Calculated properties

1. amorphous InGaZnO4, O atom (neighbours Ga at 1.89 Å (which has 5 O), Zn at 2.11 Å (4 O), In at 2.18 Å (6 O), In at 2.20 Å (6 O)), defect-free, quenched sample 4: HSE06 ΔSCF on r2SCAN geometries (remark: not checked against measurements; a learned potential made the glass) O 1s core-level binding energy shift relative to the O average in the defect-free film -0.39 eV